Calculated properties

sublimation Li4(C4F9O)4(s) → Li4(C4F9O)4(g) (C4F9O has SMILES [O-]C(C(F)(F)F)(C(F)(F)F)C(F)(F)F), molecular crystal, space group P21/c, 4 formula units per primitive cell / PBE0-D4//rev-vdW-DF2 (remark: the same calculation in rev-vdW-DF2 missed its lab check on differences between like compounds; the molecule's bonding changes as it leaves the crystal) / electronic energy change on sublimation (no vibrational terms) 89.0 kJ mol⁻¹ / enthalpy of sublimation at 298 K, estimated as the static sublimation energy minus 2RT 84.1 kJ mol⁻¹ / D4 term of the sublimation energy excluding zero-point and thermal effects 107.9 kJ mol⁻¹
solid Cu(hfac)2(C4H4N2) (C4H4N2 has SMILES c1cncnc1), molecules joined by long bonds, space group I41cd, 8 formula units per primitive cell / rev-vdW-DF2 (remark: this method missed its lab check on differences between like compounds; this functional's sublimation energies depend on the pseudopotentials) / electronic energy change on sublimation (no vibrational terms) 138.2 kJ mol⁻¹ / enthalpy of sublimation at 298 K, estimated as the static sublimation energy minus 2RT 133.2 kJ mol⁻¹ / energy required to separate the crystal into isolated molecules frozen at their crystal geometry 159.5 kJ mol⁻¹ / conformational energy change from the in-crystal to the relaxed gas-phase geometry -21.3 kJ mol⁻¹
solid Pb(C12H28NP2Se2)2 (C12H28NP2Se2 has SMILES CC(C)P(=[Se])(N=P([Se-])(C(C)C)C(C)C)C(C)C), molecular crystal, space group C2/c, 4 formula units per primitive cell / PBE0-D4//rev-vdW-DF2 (remark: the same calculation in rev-vdW-DF2 missed its lab check on differences between like compounds) / electronic energy change on sublimation (no vibrational terms) 201.1 kJ mol⁻¹ / enthalpy of sublimation at 298 K, estimated as the static sublimation energy minus 2RT 196.2 kJ mol⁻¹ / D4 term of the sublimation energy excluding zero-point and thermal effects 215.5 kJ mol⁻¹
Lu(iPr-guan)3 (solid), molecular crystal, space group P-1, 2 formula units per primitive cell, hypothetical packing copied from the Er analogue / r2SCAN+rVV10//rev-vdW-DF2 (remark: the same calculation in rev-vdW-DF2 missed its lab check on differences between like compounds) / electronic energy change on sublimation (no vibrational terms) 159.3 kJ mol⁻¹ / enthalpy of sublimation at 298 K 155.8 kJ mol⁻¹
solid Al(hmds)2(C7H13N)H (C7H13N has SMILES C1CN2CCC1CC2), molecular crystal, space group P-1, 2 formula units per primitive cell, hypothetical packing copied from the Ga analogue / PBE0-D4//rev-vdW-DF2 (remark: the same calculation in rev-vdW-DF2 missed its lab check on differences between like compounds) / electronic energy change on sublimation (no vibrational terms) 125.9 kJ mol⁻¹ / enthalpy of sublimation at 298 K 123.4 kJ mol⁻¹ / D4 term of the sublimation energy excluding zero-point and thermal effects 137.9 kJ mol⁻¹
solid Cr(C13H19)2 (C13H19 has SMILES C=C(C)[CH-]C1=CCC2CC1C2(C)C), molecular crystal, space group P212121, 8 formula units per primitive cell / r2SCAN+rVV10//rev-vdW-DF2 (remark: the same calculation in rev-vdW-DF2 missed its lab check on differences between like compounds) / electronic energy change on sublimation (no vibrational terms) 137.4 kJ mol⁻¹ / enthalpy of sublimation at 298 K, estimated as the static sublimation energy minus 2RT 132.4 kJ mol⁻¹
solid Os(C16H20) (C16H20 has SMILES CC(C)(c1ccc[cH-]1)C(C)(C)c1ccc[cH-]1), molecular crystal, space group P21/c, 12 formula units per primitive cell, hypothetical packing copied from the Ru analogue / rev-vdW-DF2 (remark: this method missed its lab check on differences between like compounds; this functional's sublimation energies depend on the pseudopotentials) / electronic energy change on sublimation (no vibrational terms) 114.5 kJ mol⁻¹ / enthalpy of sublimation at 298 K, estimated as the static sublimation energy minus 2RT 109.5 kJ mol⁻¹ / energy required to separate the crystal into isolated molecules frozen at their crystal geometry 116.0 kJ mol⁻¹ / conformational energy change from the in-crystal to the relaxed gas-phase geometry -1.5 kJ mol⁻¹
solid Pt(C8H11O2)2 (C8H11O2 has SMILES CC(=O)C1=C([O-])CCCC1), molecular crystal, space group Pbca, 4 formula units per primitive cell, hypothetical packing copied from the Pd analogue / r2SCAN-D4//rev-vdW-DF2 (remark: the same calculation in rev-vdW-DF2 missed its lab check on differences between like compounds) / electronic energy change on sublimation (no vibrational terms) 156.9 kJ mol⁻¹ / enthalpy of sublimation at 298 K, estimated as the static sublimation energy minus 2RT 152.0 kJ mol⁻¹ / D4 term of the sublimation energy excluding zero-point and thermal effects 92.4 kJ mol⁻¹